DFT results

Task: estimate the r²SCAN result for MgGeSb2 in R3m.
Answer: near-Fermi-level density of states (DOS, window half-width ≈ 0.2 eV) 0.301 states/eV per atom and mean Fermi velocity ⟨vF⟩ 3.564 10⁵ m/s

Q: What does PW91 give for a two-dimensional (2D) nanosheet of MoReSe4 (biaxial in-plane strain ε = +1.5%)?
A: The near-Fermi-level density of states (DOS, window half-width ≈ 0.2 eV) is 0.482 states/eV per atom.

Task: estimate the LDA result for a two-dimensional (2D) nanosheet of MoTe2 (uniaxially strained by +3% along a shortest lattice vector) (remark: doubtful).
Answer: near-Fermi-level density of states (DOS, window half-width ≈ 0.2 eV) 0.176 states/eV per atom

Task: estimate the PBEsol result for ordered Hf0.5Zr0.5Se2 in Cmmm (4 GPa).
Answer: near-Fermi-level density of states (DOS, window half-width ≈ 0.2 eV) 0.091 states/eV per atom